Computed values

- the reaction AlH* → Al* + H* on Al-terminated NiAl(100): RPBE//rev-vdW-DF2 activation barrier from the adsorbed reactant 0.58 eV